First-principles data

compound, symmetry, system, method, remark, magnetic moment [μB per atom]
Ni4Rh3(101) surface, I4/mmm, 7.8 Å film, DFT-r2SCAN, -, 0.92
ReTl2Br6, C2/m, "sheet, 1 layer", vdW-DF2, not the ground state, 0.33
IrFe7, I4/mmm, -, DFT-HSE06, -, 2.64
CoNi2, -, "(001) film, about 12 Å thick ({111} on the underlying cubic axes), with Cu for the outermost Ni", DFT-r2SCAN, -, 0.92
W2Fe3V3Zr2Hf2, R3m, -, DFT-r2SCAN, -, 0.35
InPd2Np2, P4/mbm, -, PBEsol+SOC, not the ground state, 1.35
MnY2AsO8(100) surface, I-4m2, 7.1 Å film, optPBE-vdW, -, 0.17
MnCuCs2I6, I4/mmm, -, M06-SX, -, 0.40
Zn2MnN3(100) surface, Cmc2_1, 14.1 Å film, r²SCAN+rVV10, not the ground state, 0.33
GaCo2Ir, F-43m, -, PBEsol+SOC, -, 0.85
TaCrAlC, P-6m2, "(11-20) surface, 7.4 Å film", DFT-r2SCAN, -, 0.55
MoV2O6(100) surface, P4_2/mnm, 7.0 Å film, DFT-r2SCAN, -, 0.37
NpCl4, I41/amd, "(110) surface, 17.4 Å film", DFT-r2SCAN, doubtful: the cell isn't fully relaxed, 0.60
MnFe5GeGa, Amm2, -, DFT-PBEsol, -, 1.42
Fe3Pt2Ni, P4/mmm, -, DFT-HSE06, -, 1.89
Fe2USi2, I4/mmm, -, DFT-PBEsol, -, 0.06
Rh2O3(II)-type Fe2O3(100) surface, -, 6.9 Å film, DFT-PBEsol, -, 0.80
Nb7Mn6, R-3m, -, r²SCAN+rVV10, -, 0.83
LiTl2TiCl6, R-3, "(10-10) surface, 6.0 Å film", r²SCAN+rVV10, -, 0.10
VFe2Zn3, P4/mmm, -, HISS, doubtful: the cell isn't fully relaxed, 1.18
EuSeS, Cm, -, DFT-r2SCAN, -, 2.00
Cu6Ni3Co, C2, -, DFT-PBEsol, -, 0.26
Co3Ni, Pm-3m, -, LDA+SOC, -, 1.34
Ni2Pt3Co3, Immm, -, DFT-r2SCAN, -, 1.08